| Formula | Symmetry | Functional | Mean atomic volume [Å³/atom] |
|---|---|---|---|
| HgBiAs | C2/m | r²SCAN+rVV10 | 26.4 |
| Gd₂ZrO₅ | Pnma | DFT (r2SCAN) | 14.1 |
| CoNi₃Ge₄ | Pm | DFT (r2SCAN) | 13.2 |
| Hf2SiAs3 | P-4m2 | r²SCAN+rVV10 | 17.9 |
| Tb₄TeS₃ | P6₃/mmc | DFT (r2SCAN) | 23.1 |
| double perovskite La₂CoIrO₆ | - | DFT (r2SCAN) | 12.4 |
| Pd₂Te | Pnma | DFT (r2SCAN) | 19.1 |
| ZnAlSbTe | Pmm2 | r²SCAN+rVV10 | 28.8 |